Computed values

Q: What does r²SCAN give for BiBO3 (#167)?
A: The formation enthalpy is -1.97 eV/atom.

Q: What does r²SCAN give for SnTi7O16 (#11)?
A: The formation enthalpy is -3.12 eV/atom.

Task: estimate the HSE06 result for RaMo6O12 (I4/m).
Answer: formation enthalpy -2.04 eV/atom

Q: What does r2SCAN+D4 give for B2TeO6 (#2)?
A: The formation enthalpy is -1.83 eV/atom.

In experiments on Mo3Ge (Pm-3n), the formation enthalpy is -21 kJ/mol, or -0.0544 eV/atom.
Task: estimate the r²SCAN result for Mo3Ge (P4/nmm).
Answer: formation enthalpy -0.03 eV/atom

Q: What does r²SCAN give for Nb3IrAl2 (P6/mmm)?
A: The formation enthalpy is -0.44 eV/atom.

Task: estimate the r²SCAN result for Ca2Sb2O7 (#74).
Answer: formation enthalpy -2.36 eV/atom

Q: What does r²SCAN give for CuY16Ba32O48F15 (#8)?
A: The formation enthalpy is -3.41 eV/atom.